Simulation summary

crystal  system  method  remark  ε(+1/0) − E_VBM (orthorhombic Hf0.5Zr0.5O2) [eV]  ε(0/-1) − E_VBM (orthorhombic Hf0.5Zr0.5O2) [eV]
near-interface H interstitial in the o-Hf0.5Zr0.5O2(100)/a-SiO2 stack  amorphous SiO2 layer, 2.8 Å away from interface 2, bonded to 1 oxygen when the charge is +1, and to 1 silicon and 1 zirconium when it is -1  HISS  one site in one model; a metastable level in HSE06; its depth differs with its charge; the same calculation in HSE06 missed its lab check  5.70  3.03